DFT results

r2SCAN+rVV10 run on bare amorphous InGaZnO4, etch step *Zn + *OH + HCl(g) → *Zn-Cl + H2O(g) (HCl turning OH into H2O, with its Cl going to Zn; once the site has reacted with 1 HCl), 1.16 nm² cell (remark: one patch of a glass that a learned potential made) finished: length of the newly formed Zn-Cl bond in the product = 2.36 Å